DFT results

tetragonal Tl2CdSiS4 (I-42m) by r²SCAN+rVV10 => total magnetic moment per atom 0.00 μB per atom
SnTa2MoSe3S3 (P63) by r2SCAN => total magnetic moment per atom 0.00 μB per atom
monoclinic Ba3WO6 (P21/c) by r²SCAN+U => total magnetic moment per atom 0.00 μB per atom
cubic Sc7HfIr16Al8 (Fm-3m) by r2SCAN => total magnetic moment per atom 0.00 μB per atom
trigonal ZrNb2Te6 (P-31m) by r²SCAN+D4 (remark: the magnetic order is undecided) => total magnetic moment per atom 0.00 μB per atom
BaCuAuO4 (C2/m) by r2SCAN => total magnetic moment per atom 0.00 μB per atom
half-Heusler MgNiBi by r²SCAN+rVV10 => total magnetic moment per atom 0.00 μB per atom
In2Sn (P-3m1) by r2SCAN => total magnetic moment per atom 0.00 μB per atom
Tl2PbBi2 (I4mm) by r²SCAN+rVV10 => total magnetic moment per atom 0.00 μB per atom
orthorhombic Rb3Tl4Br7 (Cmmm) by r²SCAN+rVV10 => total magnetic moment per atom 0.00 μB per atom
rhombohedral ScSiTe3 (R-3) by HSE06+D3 => total magnetic moment per atom 0.00 μB per atom
tetragonal Ti3NbC3N (P4/mmm) by r2SCAN => total magnetic moment per atom 0.00 μB per atom
tetragonal Cs2Cd2Te3 (I4/m) by r²SCAN+rVV10 => total magnetic moment per atom 0.00 μB per atom
Nd3ON2 (Immm) by r2SCAN (remark: 4f moments left out) => total magnetic moment per atom 0.00 μB per atom
tetragonal PbPt2S3 (P41212) by r2SCAN => total magnetic moment per atom 0.00 μB per atom
tetragonal Zr2Nb4In (I4/mmm) by r²SCAN+rVV10 => total magnetic moment per atom 0.00 μB per atom